Simulation summary

The (100) surface plane of W6Mo (I4/mmm, #139) (4.7 Å thick film) was studied in DFT-HSE06, where its calculated energy gap equals 0.00 eV.